DFT results

MoCl5 adsorbed on a full inhibitor layer of (dimethylamino)trimethylsilane (bound by SiMe3(NMe2) → SiC3H9* + C2H6N*; 1.2 per nm²), less one molecule per cell, on W(110) surface covered by half a monolayer of oxygen on triply coordinated sites in a (2×1) pattern (1.70 nm² supercell, gas pressure 10 Pa) was studied in transition-state theory on rev-vdW-DF2//r²SCAN+rVV10 (remark: not checked against measurements; with estimated vibrations), where its log10 of the equilibrium fractional coverage by the intact molecule, ignoring reactions (400 °C) equals 0.0.

Within transition-state theory on optB88-vdW//r²SCAN+rVV10, bis(ethylcyclopentadienyl)ruthenium adsorbed on monoclinic HfO2(001) (aminated, bridging NH2: 3.8 nm⁻², bridging OH: 3.8 nm⁻²) (1.06 nm² supercell, gas pressure 10 Pa) (remark: not checked against measurements; crowded by its periodic images; the slab has a lower form) is found to have a log10 of the equilibrium fractional coverage by the intact molecule, ignoring reactions (250 °C) of -4.0.

MoO2Cl2 adsorbed on a full inhibitor layer of (dimethylamino)dimethyl(octyl)silane (bound by SiMe2(nOct)(NMe2) + H* → SiC10H23* + C2H7N; 2.8 per nm²), less one molecule per cell, on amorphous SiO2 with 4.1 OH per nm² (1.45 nm² cell, gas at 10 Pa) was studied in transition-state theory on HSE06-D3(BJ)//r²SCAN+rVV10 (remark: not checked against measurements; one patch of a glass that a learned potential made; the reference layer relaxed to a lower form; the slab has a lower form; with estimated vibrations), where its log10 of the equilibrium fractional coverage by the intact molecule, ignoring reactions (400 °C) equals -8.4.

Within transition-state theory on r²SCAN+rVV10, (1,3-cyclohexadiene)(p-cymene)ruthenium adsorbed on a full inhibitor layer of aniline (bound by aniline → C6H6N* + ½ H2; 4.5 per nm²), less one molecule per cell, on clean (100)-oriented TiN surface (1.78 nm² supercell, gas pressure 10 Pa) (remark: not checked against measurements; its electronic state is in doubt; with estimated vibrations) is found to have a log10 of the equilibrium fractional coverage by the intact molecule, ignoring reactions (250 °C) of -6.8.